Computed values

PBEsol run on Hf3NbO8 in Amm2, -1% uniaxial strain along [010] finished: volume = 10.6 Å³/atom
PBEsol run on orthorhombic ZnSiN2 in Pna21 finished: volume = 10.3 Å³/atom